[optB86b-vdW] a 5-layer stack of WS2 in AbA CaC BcB CaC AcA stacking, sites lettered from the bottom, anions in capitals (remark: not checked against measurements): lattice constant (fixed at the lone layer's) = 3.168 Å, interlayer binding energy (per interface) = 25.18 meV/Å², electrostatic potential step (vacuum above minus below) = 57.5 mV, out-of-plane 2D polarization (positive upward) = 0.509 pC/m
[ωB97M-V//r2SCAN+rVV10] amorphous SiO2 with 4.1 OH/nm², reaction O-H* + acetone → O-(acetone·H)*, 1.45 nm² cell (remark: r2SCAN+rVV10 missed its lab check on barriers; one patch of a glass that a learned potential made; the slab has a lower form): activation barrier (from the adsorbed state) = 1.62 eV, transition-state energy (relative to the separated reactants) = 0.48 eV
[CCSD(T)//ωB97X-D3(BJ)] electron-impact fragmentation of TiH2Cl2 gas into the cation TiHCl2⁺ and the atomic anion H⁻ (remark: not checked against measurements; some of this molecule's thresholds have a large triples correction; a ground state's spin is unsure): thermochemical threshold energy at 0 K = 10.17 eV
[r2SCAN meta-GGA] a-InGaZnO4 (cooling rate 3 K/ps), Ga atom (bonded to 4 O; 3.69 Å from the defect) at an O vacancy holding one H (charge +1; as H on metal; the missing O was bonded to 1 Ga and 2 Zn; nearest metals Ga at 1.5 Å, Zn at 2.0 Å, Zn at 2.6 Å, Ga at 2.9 Å and Ga at 2.9 Å) (remark: such values missed their lab check; a learned potential made the glass; includes a lasting rearrangement of the glass; the sign means little, as η is near 1): quadrupole coupling C_Q of ⁷¹Ga = -9.7 MHz, field-gradient asymmetry η = 0.98
[rev-vdW-DF2 with HSE06 band edges] HfSiO4 (space group I41/amd), Zn on Si's site, with the pure elements as reservoirs (remark: not checked against measurements): formation energy with Fermi level in mid gap = 5.84 eV, most stable charge with Fermi level in mid gap = -2 e
[ωB97M-V//ωB97X-D3(BJ)] the gas-phase ion-pair formation e⁻ + NiPr → iPr⁻ + N⁺ + e⁻, parent molecule: isopropylnitrene (remark: not checked against measurements): thermochemical threshold energy at 0 K = 17.96 eV
[transition-state theory on rev-vdW-DF2//r2SCAN+rVV10] W(110) (clean surface), reaction Hf(NEtMe)4 → Hf(NEtMe)3* + NEtMe* (Hf(NEtMe)4 = tetrakis(ethylmethylamido)hafnium) at a full inhibitor layer of 3-hexyne (bound by hexyne → C6H9* + ½ H2; 3.4 per nm²), 1.48 nm² cell, gas at 10 Pa (remark: not checked against measurements; from a constrained structure, not a true saddle; the final products' energy is unknown; with estimated vibrations): log10 of the net rate per site in s⁻¹, ignoring competing reactions (150 °C) = -67.3, log10 of the net rate per site in s⁻¹, ignoring competing reactions (250 °C) = -55.8, log10 of the net rate per site in s⁻¹, ignoring competing reactions (350 °C) = -47.9
[harmonic transition-state theory on rev-vdW-DF2] Al(Me-amd)(CH3)2* dissociation into Al(Me-amd)(CH3)* and CH3* on Al/Co-terminated CoAl(110), Me-amd: N,N'-dimethylacetamidinate (remark: this method missed its lab check on barriers): log10 of the backward rate constant in s⁻¹ (300 °C, per site at unit coverages) = 7.6, log10 of the reaction probability per collision from the gas (300 °C) = 0.0